According to r²SCAN+rVV10, the (001) surface of C₄H₁₆I₄N₂O₂Pb (P2₁/c) (H-terminated, with HI beneath) has an outward shift δz of outer H atoms with respect to mid-slab of 0.13 Å.

At the r²SCAN level, the (011) surface of Na2TmWO4(PO4) (Ibca) (ending in Na over Tm) shows an outward shift δz of outer Na atoms with respect to mid-slab of -0.33 Å.

According to r²SCAN, the (101̄0) surface of O₉Sr₄Ta₂ (P6₃/m) (terminated by 2 Sr (out of Sr₂Ta₂), with 2 O, O, O, 2 Ta (out of Sr₂Ta₂) and 2 O beneath) has an outward shift δz of outer Sr atoms with respect to mid-slab of -0.18 Å.

According to r²SCAN, the (131) surface of Sc6S5 (C2/m) (ending in Sc6S5 over Sc6S5) has an outward shift δz of outer S atoms with respect to mid-slab of 0.19 Å.

At the r²SCAN level, the (001) surface of Cu₃Si (I4/mmm) (terminated by half a plane of CuSi, with 2 Cu beneath) shows an outward shift δz of outer Si atoms with respect to mid-slab of -0.32 Å and an outward shift δz of outer Cu atoms with respect to mid-slab of -0.16 Å.

At the r²SCAN+rVV10 level, the (201̄) surface of Ba₃P₄Zn₂ (C2/m) (terminated by half a plane of Ba, with P beneath) shows an outward shift δz of outer Ba atoms with respect to mid-slab of -0.25 Å.

At the r²SCAN level, the (111) surface of Heusler MnRu₂Si (terminated by half a plane of Si, with Ru beneath) shows an outward shift δz of outer Si atoms with respect to mid-slab of -0.28 Å.

According to r²SCAN+U, the (011̄1) surface of F₉Fe₂Sc (P3̄m1) (terminated by half a plane of F, with Fe₂ScF₆ beneath) has an outward shift δz of outer F atoms with respect to mid-slab of -0.06 Å.

According to r²SCAN, the (100) surface of H₆Li₃Rh (Pnma) (Li-terminated, with LiH₂ beneath) has an outward shift δz of outer Li atoms with respect to mid-slab of -0.49 Å.

At the r²SCAN level, the (100) surface of O₃PbTi (P2/c) (terminated by half a plane of Pb, with O beneath) shows an outward shift δz of outer Pb atoms with respect to mid-slab of -0.51 Å.

According to r²SCAN, the (001) surface of Al₃Si₂Tm₂ (C2/m) (Si-terminated, with Tm beneath) has an outward shift δz of outer Si atoms with respect to mid-slab of 0.10 Å.

According to r²SCAN+rVV10, the (110) surface of CdSb₂ (Pna2₁) (Cd-terminated, with CdSb₂ beneath) has an outward shift δz of outer Cd atoms with respect to mid-slab of -1.05 Å.

At the r²SCAN level, the (112) surface of CDyRu₂Si (Cmcm) (Ru-terminated, with Si beneath) shows an outward shift δz of outer Ru atoms with respect to mid-slab of -0.10 Å.

At the r²SCAN level, the (010) surface of CrS₃Th (Pnma) (terminated by half a plane of Cr, with S beneath) shows an outward shift δz of outer Cr atoms with respect to mid-slab of -1.08 Å.

According to r²SCAN, the (10-14) surface of GaAl3O6 (R-3) (ending in 4 O over GaAl3) has an outward shift δz of outer O atoms with respect to mid-slab of -0.04 Å.

According to r²SCAN+U, the (110) surface of olivine FeO₄P (O-terminated, with O, P, half a plane of O, Fe, half a plane of O, O, O and P beneath) has an outward shift δz of outer O atoms with respect to mid-slab of -0.24 Å.

According to r²SCAN, the (010) surface of BaCuO₆Se₂ (C2/c) (terminated by half a plane of O, with half a plane of O and 2 O beneath) has an outward shift δz of outer O atoms with respect to mid-slab of -1.50 Å.

According to r²SCAN+rVV10, the (102) surface of ordered Mg₀.₅Zn₀.₅Se (I4̄2d) (MgZnSe₂-terminated, with MgZnSe₂ beneath) has an outward shift δz of outer Se atoms with respect to mid-slab of 0.15 Å, an outward shift δz of outer Mg atoms with respect to mid-slab of -0.39 Å and an outward shift δz of outer Zn atoms with respect to mid-slab of -0.50 Å.

According to r²SCAN, the (210) surface of ordered Mg₀.₇₅Zn₀.₂₅O (P4̄3m) (terminated by half a plane of Mg, with 2 O beneath) has an outward shift δz of outer Mg atoms with respect to mid-slab of -0.14 Å.

According to r²SCAN+U+rVV10, the (133) surface of CsWCl6 (C2/c) (ending in 2 Cl (out of CsWCl6) over CsWCl4 (out of CsWCl6) and CsWCl6) has an outward shift δz of outer Cl atoms with respect to mid-slab of 0.01 Å.

At the r²SCAN+U level, the (011) surface of SrFeP2O7 (P21/c) (ending in Sr over half a plane of O, Fe and O) shows an outward shift δz of outer Sr atoms with respect to mid-slab of -0.45 Å.

According to r²SCAN, the (0001) surface of CCdFO₃Rb (P6̄m2) (terminated by half a plane of RbF, with CdCO₃ beneath) has an outward shift δz of outer Rb atoms with respect to mid-slab of 0.02 Å and an outward shift δz of outer F atoms with respect to mid-slab of -0.18 Å.

According to r²SCAN, the (114) surface of As₂Cr₃O₂Sr₂ (I4/mmm) (terminated by half a plane of Cr, with SrAs beneath) has an outward shift δz of outer Cr atoms with respect to mid-slab of -0.45 Å.

According to r²SCAN, the (110) surface of O₆ThTi₂ (C2/c) (O-terminated, with O and ThTiO beneath) has an outward shift δz of outer O atoms with respect to mid-slab of 0.02 Å.